{"compound": "BaAgScSe3", "space_group": "P21/m", "method": "r2SCAN+rVV10", "elastic stiffness constant C46 [GPa]": -0.7}